Q: What does r²SCAN give for BaCuTeF [P4/nmm]?
A: The density is 6.27 g/cm³, the signed distance to the hull of all other phases (positive above) is -10 meV per atom and the cohesive energy Ec is 4.40 eV atom⁻¹.